First-principles data

- Zr3PtS3Se5 (P3m1): HSE06 (remark: doubtful: it includes the strain energy of another functional's geometry) enthalpy of formation -1.32 eV per atom